First-principles data

## WMo2S6, freestanding sheet, +2.4% biaxial strain in its plane
PBE results
hole effective mass (harmonic mean over directions): 2.252 mₑ
energy difference ΔE with respect to the unstrained lattice: 16.13 meV per atom
average in-plane stress (tensile positive): 3.647 N/m

## ordered AlSb0.5As0.5 in P-4m2, #115
LDA results
wavenumber of the lowest-lying optical phonon at the Brillouin zone centre (negative if imaginary): 76.77 cm⁻¹

## Ba3ZrTi2O9 in P4mm, #99, +1% biaxial strain in the (001) plane
PBEsol results
average volume per atom: 13 Å³/atom

## ZnCdSn2O6 in R3, at 10 GPa
PBEsol results
average volume per atom: 11 Å³/atom

## La4Y2O9 in C2/m, #12, -1.5% biaxial strain in the (100) plane
RPBE results
remark: doubtful
CBM effective mass: 1.43 mₑ

## TaPtTe4 in P2/m, #10
PET-OMat-S (machine-learned potential) results
remark: doubtful: it includes the strain energy of another functional's geometry
formation energy from the elements: -0.2 eV/atom

## Ta2CS in Amm2, #38
revPBE results
theoretical energy band gap: 0.0 eV

## Zn7Se2Te5 in R3m, #160, -2.4% biaxial strain in the (0001) plane
PBE results
out-of-plane strain normal to (0001): 1.440 %

## NiAg in P-6m2
PET-OMat-S (machine-learned potential) results
wavenumber of the lowest-lying optical phonon at the Brillouin zone centre (negative if imaginary): 97.12 cm⁻¹

## Ru2PtNiGe4 in Pm, #6, +2% uniaxial strain along [100]
MACE-MPA-0 (machine-learned potential) results
energy difference ΔE with respect to the unstrained lattice: 2.033 meV per atom
σ (uniaxial, tension positive): 2.144 GPa

## SnScSbS4 in I-4m2, #119
PET-OMAD-S (machine-learned potential) results
remark: without LO-TO splitting
top zone-centre optical mode: 308 cm⁻¹

## ordered Sn0.5Si0.5O2 in I-4, #82
PBEsol results
average volume per atom: 18 Å³/atom

## YScBN3 in P3m1, #156
PBE results
remark: without LO-TO splitting
top zone-centre optical mode: 691 cm⁻¹

## CoTiF6 in Fm-3m, -4.5% biaxial strain in the (001) plane, other dimensions held
r2SCAN results
remark: not the ground state
theoretical energy band gap: 0.6 eV

## LiPt6Pd in P4/mmm, #123, -3% uniaxial strain along [001], other dimensions held
PBE results
nearest-neighbor distance averaged over all atoms: 2.706 angstrom
minimum first-shell coordination distance d_min of Li: 2.686 angstrom
longest Li bond length in the first coordination shell: 2.766 angstrom

## TiNiGe in Pnma
BLYP results
theoretical energy band gap: 0.0 eV